{"compound": "pristine Ta(110)", "system": "surface Ta atom (bonded to 10 Ta, and to B and Cl of the adsorbate; 0.1 Å above the adsorbate-free surface's top heavy atom; Ta-Ta 2.77 to 3.39 Å, Ta-adsorbate B 2.23 Å, Ta-adsorbate Cl 2.54 Å) beside reacted BCl3 (split into BCl (on Ta) and 2 × Cl (on Ta)), adsorbate coverage of 0.81 per nm²", "method": "r²SCAN ΔSCF on r²SCAN+rVV10 geometries", "remark": "its lab check passed, but had no case like this; other products may be lower", "Ta 4f7/2 binding energy (referenced to the Fermi level, calibrated to one measured line) [eV]": 21.84, "Ta 4f7/2 BE shift from the substrate signal [eV]": 0.28, "initial-state Ta 4f7/2 chemical shift referenced to the substrate signal [eV]": 0.26, "Ta 4f7/2 core-level shift from the substrate line (final-state part only) [eV]": 0.02}